{"compound": "Bi2S2Se", "system": "As substituting for Se in a sheet, 1 in 7", "method": "PBEsol+D3(BJ)", "remark": "doubtful: it includes the strain energy of another functional's geometry", "ΔE_sub [eV]": 1.85}
{"compound": "MgScIr2Ga2", "space_group": "P-3m1", "system": "(11-20) surface, 8.7 Å film", "method": "HLE17", "work function Φ [eV]": 4.80}
{"compound": "LaNiGe", "space_group": "P4/nmm", "system": "La_i⁰ center, 24-atom supercell", "method": "LDA", "density of states within about 0.4 eV of the Fermi energy [states/eV per atom]": 0.773}
{"compound": "HfPtGe", "space_group": "Pnma", "system": "(001) surface plane, 11.5 Å thick", "method": "PBEsol", "surface formation energy [J m⁻²]": 2.27}
{"compound": "BaRh2Ge2", "space_group": "I4/mmm", "method": "r2SCAN", "density of states within about 0.4 eV of the Fermi energy [states/eV per atom]": 0.302}
{"compound": "Ag4Cd2SnPbTe8", "space_group": "Amm2", "method": "r2SCAN", "mean nearest-neighbour (NN) distance of lead for a coordination number of 4 [Å]": 2.903}
{"compound": "Zn5Se2Te3", "space_group": "Imm2", "method": "LDA", "harmonic mean of the directional hole effective masses [m₀]": 0.381}
{"compound": "MoIr8", "system": "(100) thin film, ~8 Å thick ({110} of the parent cubic lattice), outermost Ir replaced by Pt", "method": "r2SCAN", "density of states within about 0.2 eV of the Fermi energy [states/eV per atom]": 1.075}
{"compound": "Sc2RhGa8", "space_group": "Cmmm", "system": "neutral Ga vacancy (site 2 of 3), 33-atom cell", "method": "PBEsol", "density of states within about 0.4 eV of the Fermi energy [states/eV per atom]": 0.348}
{"compound": "Nb2Rh", "space_group": "I4/mcm", "system": "(101) surface plane, 6.0 Å thick", "method": "r2SCAN", "surface formation energy [J m⁻²]": 2.46}
{"compound": "NaLi2Sb", "space_group": "Fm-3m", "system": "(110) surface plane, 12.0 Å thick", "method": "PBEsol", "electron affinity (EA) [eV]": 3.07}
{"compound": "K5H3F2", "space_group": "C2/m", "system": "(010) surface plane, 3.8 Å thick", "method": "MS1", "calculated minimum vertical band gap [eV]": 3.167}